Computed values

tetragonal intermetallic BaZn2InSn (I-4m2, No. 119), on the lattice of BaAu2InSn
functional: DFT (r2SCAN)
computed band gap: 0.00 eV

rhombohedral manganese platinum bromide MnPtBr6 (R-3, No. 148)
functional: hybrid DFT (HSE06)
remark: not the ground state
computed band gap: 2.01 eV

10H-carborundum (P3m1, No. 156), -1% uniaxial strain along [0001]
functional: hybrid DFT (HSE06)
computed band gap: 2.90 eV
observed: unstrained SiC (phase not stated): band gap = 3.0 eV (indirect)

hexagonal C2MgSSc4 (P-6m2, No. 187)
functional: vdW-DF-cx
computed band gap: 0.00 eV

monoclinic CdCu2SeSiTe3 (Cm, No. 8), -1% uniaxial strain along [100]
functional: hybrid DFT (HSE06)
computed band gap: 1.28 eV

ZrHfCN (I-4m2)
functional: hybrid DFT (HSE06)
computed band gap: 0.00 eV

monoclinic Cl4CsOV (C2, No. 5)
functional: DFT-PBEsol
computed band gap: 1.19 eV

InGa2BSb4 (Pm), +3% biaxial strain in the (001) plane
functional: hybrid DFT (HSE06)
computed band gap: 0.00 eV

tetragonal intermetallic Y4Zr (I4/m, No. 87)
functional: BEEF-vdW
computed band gap: 0.00 eV

orthorhombic ordered Sc0.5In0.5N (Amm2, No. 38)
functional: PBE0
computed band gap: 2.54 eV

CsCuSe (Cmcm), +2.4% uniaxial strain along [100]
functional: r²SCAN+D4
computed band gap: 1.79 eV

cubic FeSi2 (iron disilicide) (Fm-3m, No. 225)
functional: HSEsol
computed band gap: 0.00 eV
observed: FeSi2 (β, Cmce): band gap = 0.85 eV (direct)

Pb5S2Se3 (I4/mmm)
functional: hybrid DFT (HSE06)
computed band gap: 0.78 eV

BaCaSi (Pnma)
functional: DFT (r2SCAN)
computed band gap: 0.43 eV

cubic gold niobium telluride Au3NbTe4 (P-43m, No. 215), -3% biaxial strain in the (110) plane
functional: r²SCAN0
computed band gap: 2.21 eV

tetragonal beryllium gallium aluminum selenide BeGaAlSe4 (I-4, No. 82), +1.6% biaxial strain in the (001) plane, other dimensions held
functional: TASK
computed band gap: 2.99 eV

monoclinic Al2Te3 (dialuminum tritelluride) (Cc, No. 9), at 0.5 GPa
functional: TPSSh
computed band gap: 2.16 eV
observed: Al2Te3 (phase not stated) at ambient pressure: band gap = 2.5 eV

trigonal PbS3TeZn3 (P3m1, No. 156), on the lattice of HgZn3S3Te
functional: hybrid DFT (HSE06)
computed band gap: 1.41 eV

tetragonal ordered Cs0.5Rb0.5MgP (P4mm, No. 99)
functional: DFT (LDA)
computed band gap: 1.15 eV

orthorhombic intermetallic MgRuGa (Pmmm, No. 47), +1.6% biaxial strain in the (100) plane
functional: r²SCAN+rVV10
computed band gap: 0.00 eV

orthorhombic calcium magnesium telluride Ca4MgTe5 (Immm, No. 71), +2% biaxial strain in the (001) plane, other dimensions held
functional: DFT (r2SCAN)
computed band gap: 2.11 eV

monoclinic AsBa4BrClRh (P2/m, No. 10)
functional: sX-LDA
computed band gap: 0.77 eV

tetragonal ordered In0.5Ga0.5Sb (P-4m2, No. 115), 4 + 4 superlattice
functional: PBE0
remark: doubtful: differences from other cells or methods may come from unequal k-meshes, smearings or other settings
computed band gap: 0.83 eV
observed: In0.5Ga0.5Sb (alloy, F-43m): band gap = 0.34 eV

NaYRuH6 (F-43m)
functional: vdW-DF-cx
computed band gap: 2.52 eV

tetragonal B2CCaPt2 (I4/mmm, No. 139)
functional: hybrid DFT (HSE06)
computed band gap: 0.00 eV

orthorhombic calcium tin telluride Ca2SnTe3 (Immm, No. 71)
functional: HSEsol
computed band gap: 1.45 eV

orthorhombic ordered Cd0.5Zn0.5Te (Pmm2, No. 25), +2% biaxial strain in the (001) plane, other dimensions held
functional: DFT-PBEsol
computed band gap: 0.72 eV

tetragonal KLiO4S (I-4, No. 82), on the lattice of LiAgSO4
functional: hybrid DFT (HSE06)
computed band gap: 7.67 eV

rhombohedral BiSSb3Te5 (R3m, No. 160)
functional: hybrid DFT (HSE06)
computed band gap: 0.60 eV

orthorhombic intermetallic NiAl2 (Cmcm, No. 63)
functional: hybrid DFT (HSE06)
computed band gap: 0.00 eV

CaNi4SiP2 (P4/mmm)
functional: DFT-PBEsol
computed band gap: 0.00 eV

rhombohedral strontium telluride Sr4Te3 (R-3m, No. 166), -1% uniaxial strain along [11-20]
functional: hybrid DFT (HSE06)
computed band gap: 0.00 eV